FeAsSe (space group P21) / DFT (r2SCAN) / Eg (r2SCAN, no SOC) 0.79 eV [measured: FeAsSe (arsenopyrite type, P21/c): band gap 0.6 eV (ceramic, thermal gap, from resistivity at 600-900 K, resistivity vs temperature)]
PdMgO3 (space group R3c) / DFT (r2SCAN) / Eg (r2SCAN, no SOC) 1.01 eV
RhZnCsF6 (space group Imma) / DFT (r2SCAN) / Eg (r2SCAN, no SOC) 1.72 eV
Bi2BaO6 (space group Fddd) / DFT (r2SCAN) / Eg (r2SCAN, no SOC) 1.61 eV [measured: Bi2BaO6 (P-31m): optical gap 2.6 eV (diffuse reflectance)]
RbBBr4 (space group Cmcm) / DFT (r2SCAN) / Eg (r2SCAN, no SOC) 5.17 eV
MgAg2K2Br6 (space group C2/m) / DFT (r2SCAN) / Eg (r2SCAN, no SOC) 2.68 eV
Ba2PdPH (space group P21/m) / DFT (r2SCAN) / Eg (r2SCAN, no SOC) 0.37 eV
SrB4Se7 (space group Pmn21) / DFT (r2SCAN) / Eg (r2SCAN, no SOC) 2.63 eV
TiCs2Se3 (space group Cmcm) / DFT (r2SCAN) / Eg (r2SCAN, no SOC) 1.17 eV
CuInGeS4 (space group I-4) / DFT (r2SCAN) / Eg (r2SCAN, no SOC) 1.56 eV
hafnium triselenide (space group P21/m) / DFT (r2SCAN) / Eg (r2SCAN, no SOC) 0.53 eV [measured: optical gap 1.02 eV (ZrSe3 type, diffuse reflectance spectroscopy)]
SrAgSbSe3 (space group P21/m) / DFT (r2SCAN) / Eg (r2SCAN, no SOC) 0.92 eV
KNpO4 (space group P21/c) / DFT (r2SCAN) / Eg (r2SCAN, no SOC) 1.55 eV
perovskite sodium metaantimonate (space group Pnma) / DFT (r2SCAN) / Eg (r2SCAN, no SOC) 2.12 eV [measured: NaSbO3 (ilmenite, R-3): band gap 3.6 eV]
Ba4SbAsBr2 (space group P2/m) / DFT (r2SCAN) / Eg (r2SCAN, no SOC) 1.12 eV
InY2CsS4 (space group P-6m2) / DFT (r2SCAN) / Eg (r2SCAN, no SOC) 1.77 eV